RPBE//rev-vdW-DF2 predicts that NiCp(NO) adsorbed on Al-terminated Ni2Al3(10-11) (remark: the same calculation in rev-vdW-DF2 missed its lab check; some starts fell apart, so it may be short-lived) has an adsorption energy ΔE_ads (exothermic negative) of -1.90 eV and a formation energy E_f with respect to solid nickel and gaseous CH4, NH3, H2O and H2 of 7.69 eV.
DFT (PBEsol) predicts that N diffusion along the coincidence interface of Mo(110) with N-terminated WC-type TaN(0001) (domain-matched at 15:14 surface unit cells, 0.4° twist, TaN carrying strains of 1.4% and -0.7%) (remark: the same calculation in r2SCAN missed its lab check; an idealized interface) has a solute segregation energy from the preferred site in bulk molybdenum (negative for binding) of -2.03 eV.
rev-vdW-DF2 predicts that hydrogen outdiffusion at the platinum (111) surface (least strongly bound atom of the H adlayer (10.6 nm⁻², 5 per cell), from its lowest-energy site within 2.15 Å below the surface to its lowest-energy adsorption site, other adatoms remaining on the surface) (remark: not checked against measurements) has an effective barrier for the overall process, ZPE not included of 0.13 eV, a change in the energy barrier on including zero-point energy of -0.01 eV and an attempt frequency at 300 °C of 8.4e+12 s⁻¹.
r2SCAN meta-GGA gives interstitial Ni in cubic Y2O3 (Ia-3) (remark: a lower state may be missing) an unpaired electron number in the q = -2 state of 2, an on-site magnetic moment of Ni in the +3 charge state, integrated over the PAW sphere of 0.83 Bohr magnetons, an on-site magnetic moment of Ni in the +2 charge state, integrated over the PAW sphere of 1.52 Bohr magnetons, an on-site magnetic moment of Ni in the +1 charge state, integrated over the PAW sphere of 0.87 Bohr magnetons, an on-site magnetic moment of Ni in the -1 charge state, integrated over the PAW sphere of -0.03 Bohr magnetons and an on-site magnetic moment of Ni in the -2 charge state, integrated over the PAW sphere of -0.03 Bohr magnetons.
r²SCAN on HSE06 geometries gives a nearest-neighbor Ca(Ga)–Li(i) pair in beta-Ga2O3 (C2/m) (charge +1, spin 1/2, on the Ga site with 6 O at a mean 2.00 Å, about C1 symmetry, nucleus: Ga with 6 O at 1.94 to 2.07 Å, 4.39 Å from the atom with the most spin) a ⁶⁹Ga quadrupole coupling constant of 10.9 MHz and an atomic spin population (Voronoi partitioning) of 0.000 electrons.
HSE06 hybrid DFT predicts that oxygen vacancy (V_O) in amorphous indium tantalum oxide with In:Ta = 5:1 (3 In in the first coordination shell of the O site, averaged over 3 sites) (remark: a learned potential made the glass; not checked against measurements; the RPA puts such levels lower in energy; single trapped electrons weren't searched, and may be lower in hybrids; some of its traps are shallow in r2SCAN, and may ionise in a larger cell; at some sites another trap is over 1 eV lower) has a transition level (2+/0) below E_c of 0.30 eV and a thermodynamic transition level ε(+2/0) measured downwards from the CBM, after any downhill hop in each charge state of 0.26 eV.
RPBE gives tungsten substituted for aluminum at the coincidence-site-lattice (CSL) interface of NiAl(110) and Ru(0001) (0.93 nm² of interface per solute atom, supercell with 8:15 surface cells, rotation angle 30°, in-plane strains in Ru of -0.2% and -2.2%) (remark: the same calculation in r2SCAN missed its lab check; an idealized interface, with no sites tried inside the Ru; the conductor would break within itself first) a Rice-Wang embrittlement energy per solute atom, signed negative for embrittlers and positive for cohesion enhancers, solute ending up on the NiAl fracture surface of 0.36 eV.
r2SCAN meta-GGA gives an H atom (of a hydroxyl; nearest O at 0.988 and 1.83 Å; its O has In at 2.12 Å (which has 5 O), In at 2.19 Å (6 O)) at interstitial H (charge +1; as a hydroxyl; nearest metals In at 2.5 Å, In at 2.6 Å, In at 2.7 Å, In at 2.8 Å and In at 3.0 Å) in amorphous In2O3 (remark: such values missed their lab check, which had only other elements; a learned potential made the glass) a ²H quadrupolar coupling constant (C_Q) of 0.224 MHz and an asymmetry parameter η of the electric field gradient tensor of 0.04.
r²SCAN+rVV10 predicts that a lone W adatom on Cu(100) with W substituting for one in four surface-layer atoms (remark: not checked against measurements; the adatom is metastable, as it's lower once it enters or rearranges the surface; it may sink or react before it hops; the adatom is partly embedded, or the surface buckles under it; the added element's arrangement is assumed) has an adatom–substrate atom exchange barrier of 0.284 eV.
rev-vdW-DF2 predicts that a bilayer of α-In2Se3-type In2S3, upper layer fourfold side up and lower layer fourfold side down, sliding from AbBcA BaCcB to AbBcA CbAaC stacking (under -2% biaxial strain, stacking listed bottom to top, anions in uppercase) (remark: the same calculation in r2SCAN+rVV10 missed its lab check; a layer's own planes slip at some shifts, so it may keep its form only by symmetry) has a shear soliton width (Frenkel-Kontorova model) of 3.50 nm.
PBE0-D3(BJ)/SMD//B3LYP-D4 with no outer waters and a literature proton hydration energy predicts that the aqueous half-reaction [Ni(NH3)4(H2O)2]³⁺ + e⁻ ⇌ [Ni(NH3)4(H2O)2]²⁺ (remark: the same calculation in ωB97M-V/SMD missed its lab check; the method's mean absolute error on like measurements is 0.38 V) has a standard redox potential (vs. SHE) of 1.88 V.
DFT (PBEsol) gives layered hexagonal (held flat) ZnO with Ca on 8.33% of the cation sites (clamped to the wurtzite phase's (0001) plane at 0% biaxial strain, one quasi-random Zn44Ca4O48 cell) (remark: not checked against measurements) an a-axis lattice constant of 3.272 Å and a lattice constant c of 4.943 Å.